{"formula": "clean Si-Co-Si trilayer-terminated CoSi2(111)", "case": "surface Co atom (bonded to 7 Si, and to Zr of the adsorbate; 0.6 Å below the adsorbate-free surface's top heavy atom; one of 3 alike) beside intact adsorbed Zr(NMe2)4, adsorbed at a surface density of 0.91 × 10¹⁴ per cm²", "xc": "r2SCAN ΔSCF on r2SCAN+rVV10 geometries", "remark": "its lab check passed, but had no case like this; its calibration, in a metal, may not carry over", "BE(Co 2p3/2) relative to the Fermi edge with single-line experimental calibration [eV]": 778.38}
{"formula": "clean (0001) surface of cobalt", "case": "surface Co atom (bonded to 9 Co, and to O and C of the adsorbate; 0.1 Å above the adsorbate-free surface's top heavy atom; one of 2 alike) beside reacted W(CO)6 (split into C5O5W (on Co) and CO (on Co)), adsorbed at a surface density of 1.19 × 10¹⁴ per cm²", "xc": "RPBE ΔSCF on r2SCAN+rVV10 geometries", "remark": "its lab check passed, but had no case like this; its calibration, in a metal, may not carry over; other products may be lower; about the mean of a spin-split line", "BE(Co 2p3/2) relative to the Fermi edge with single-line experimental calibration [eV]": 778.08}